Within PBE+D3(BJ), Bi7Br3 [C2/m] is found to have a Bi-site bond length averaged over the 6 nearest neighbours of 3.224 Å.
Within DFT-r2SCAN, Ge2Bi2SeTe4 [Cm] is found to have a Bi-site bond length averaged over the 6 nearest neighbours of 3.106 Å.
TaNbBi2 [Cm] was studied in DFT-r2SCAN, where its Bi-site bond length averaged over the 6 nearest neighbours equals 2.878 Å.